First-principles data

According to r2SCAN, an O atom (bonded to 2 In, 1 Ga and 1 Zn; 2.40 Å from the defect) at an O vacancy (charge +2; the missing O was bonded to 2 In, 1 Ga and 1 Zn; nearest metals Ga at 2.2 Å, Zn at 2.4 Å, In at 2.4 Å, In at 3.0 Å and Zn at 3.4 Å) in InGaZnO4 (amorphous) (remark: not checked against measurements; a learned potential made the glass; without the cell's charged background, about 0.2 eV higher per unit of positive charge; with the core hole its sign may differ) has an initial-state O 1s binding-energy shift (relative to its element's mean in the defect-free film) of 0.34 eV and an initial-state O 1s binding-energy shift (relative to the same atom without the defect) of 0.40 eV.